Within PBEsol on HSE06 geometries, Mg on Hf's site next to interstitial H in HfO2 (Pca21) (charge 0, spin 1/2, about C1 symmetry, nucleus: Hf with 7 O at 2.02 to 2.24 Å, 2.24 Å from the atom with the most spin) (remark: this charge is never the stable one; the electron may be partly the host's own) is found to have a net spin within the atom's Voronoi cell of -0.008 electrons.